First-principles data

- gas-phase protolysis Ir(acac)(cod) + N2H4 → Ir(NH2NH)(cod) + Hacac, Hacac: acetylacetone (enol), acac: acetylacetonate, cod: 1,5-cyclooctadiene: ωB97X-D3(BJ) molar reaction entropy ΔrS at T = 298 K and p = 1 bar 25.5 J/(mol K), zero-point vibrational energy contribution to the heat of reaction -2.0 kJ mol⁻¹
- AlPt in P2₁3, cubic, Pt monovacancy: r²SCAN defect relaxation volume (216-site supercell) -4.3 Å3, minimum distance between the vacant lattice site and Al 2.52 angstrom
- Cl on O's site in amorphous In-Ga-Zn oxide (In:Ga:Zn = 1:4:1), at an O site originally bonded to Ga at 1.91 Å, Zn at 1.92 Å, In at 2.44 Å, Fermi level at the conduction band minimum, against ½Cl2 and ½O2: HSE06 (relaxed in HSE06) (remark: a learned potential made the glass; not checked against measurements; one site in one model) formation energy in charge state +1 1.38 eV
- alpha-alumina in R3̄c, rhombohedral, oxygen divacancy, charge -1, spin 1/2, about Ci symmetry, nucleus: O with 4 Al at 1.86 to 1.96 Å, 3.84 Å from the atom with the most spin, mean of 2 alike: HSE ¹⁷O principal hyperfine coupling constant (smallest in magnitude) -13.7 MHz, ¹⁷O principal hyperfine coupling constant (middle by magnitude) -13.7 MHz, largest-magnitude principal value of the ¹⁷O hyperfine tensor -17.3 MHz, core-polarization contribution to the ¹⁷O isotropic hyperfine coupling constant 0.57 MHz
- Cu in Fm-3m, in biaxial tension in (111), equal strains in the plane, free along its normal: r²SCAN (remark: past the first instability in r2SCAN) effective elastic constant of the slowest sound wave at a biaxial strain of 12% -2.2 GPa
- alpha-quartz silica, defect pair of Ga replacing Si and C replacing Si, charge -1, C1 symmetry, local vibrational mode: the 3rd highest of 5, in a phonon gap: r²SCAN (remark: its lab check passed, but had no case like this) harmonic vibrational frequency shift on substituting ¹³C for the defect's ¹²C -11.0 cm^-1, harmonic isotopic shift on replacing ¹⁶O with ¹⁸O at a site 1.43 Å from the defect's C -18.7 cm^-1
- slab model of the orthorhombic Pca21 Hf₀.₅Zr₀.₅O₂ (101) surface (free-standing, 8 cation layers), polar c axis, alternating Hf/Zr planes, 1 × (O → 2 F) per 37 Å² surface cell on each side: r²SCAN+rVV10 (remark: not checked against measurements; it may have no barrier to the lower form; only metastable) layer-averaged cation Bader charge (cation layer 7, numbered from the positive face of the polarisation) 2.66 e, layer-averaged cation Bader charge (cation layer 8, numbered from the positive face of the polarisation) 2.68 e
- the gas-phase reaction SiF → Si + F: a collision-limit estimate on ωB97M-V//PBE0-D3(BJ) (remark: not checked against measurements) log10(k∞,max/s⁻¹) at 200 °C -50.1, log10(k∞,max/s⁻¹) at 300 °C -38.7, log10(k∞,max/s⁻¹) at 400 °C -30.7
- m-hafnium oxide, Sn replacing Hf, charge +1, spin 1/2, about C1 symmetry, nucleus: O with 3 Hf at 2.03 to 2.16 Å, 2.82 Å from the atom with the most spin: HSE isotropic hyperfine interaction with the oxygen-17 nucleus -7.16 MHz, anisotropic ¹⁷O hyperfine coupling constant b (A∥ = a + 2b) -8.69 MHz, oxygen-17 quadrupole coupling constant (QCC) -1.25 MHz, EFG asymmetry (Vxx − Vyy)/Vzz 0.57, net unpaired spin inside the atomic Voronoi polyhedron 0.049 electrons, Ns↑ − Ns↓ in the atom's PAW sphere 0.001 electrons
- O₂ molecule at an interstitial site in amorphous InGaZnO with an In:Ga:Zn ratio of 1:3:2, averaged over void-adjacent sites: HSE (remark: a learned potential made the glass; not checked against measurements, and a related check on crystals missed) (0/-2) charge transition level below the CBM 0.72 eV, (0/-1) charge transition level below the CBM 0.78 eV, (-1/-2) charge transition level below the CBM 0.66 eV
- the gas-phase dissociative electron attachment e⁻ + Rh(OMe)3 → Rh(OMe)2 + OCH3⁻: PBE0-D3(BJ)//ωB97X-D3(BJ) (remark: not checked against measurements) thermochemical threshold Eth(0 K) 0.72 eV
- amorphous phase of In-Ga-Zn-O with 5:1:6 cation stoichiometry, O atom (neighbours In at 2.10 Å (which has 4 O), Zn at 2.14 Å (5 O), In at 2.16 Å (5 O), Zn at 2.24 Å (5 O)), no defects, quench #2, broadening = 1 eV, energy calibrated to expt. ZnO peak: r²SCAN with half a core hole (remark: such values missed their lab check; a learned potential made the glass) O K-edge absorption onset at a cross section of 0.25 Mb 530.95 eV, spectral centroid Ec of the oxygen K-edge absorption in the range 528 to 548 eV 537.99 eV, O K-edge NEXAFS peak position (1st of 3) 533.5 eV, O K-edge absorption peak energy (2nd of 3 peaks) 534.6 eV, position of the 3rd of 3 oxygen K-edge X-ray absorption peaks 537.3 eV